DFT results

r²SCAN predicts that MgCd3Zn2Se6 (Cm, #8) (-1.5% (001) biaxial strain) has a volume of 26.0 Å^3/atom. LDA predicts that IrRu4Ni3 (P2/m, #10) has a mean density of states in a window of roughly ±0.2 eV centred on E_F of 1.225 states/eV per atom. GGA-PBEsol predicts that MnRh2Cd4 (P4/mmm) (on the lattice of MnRh2Ga4) has a mean density of states in a window of roughly ±0.4 eV centred on E_F of 0.527 states/eV per atom, a G_H of 55.11 GPa, a modulus of elasticity (Hill average) of 155.9 GPa, a C11 of 432.1 GPa, a C12 of 184.1 GPa and a C13 of 292.1 GPa. r²SCAN gives Ag9Li (Pmmm, #47) a ρ of 9.516 g/cm3, a mean nearest-neighbor separation of 2.861 Å and a mean Li-site bond distance (CN = 12) of 2.864 Å.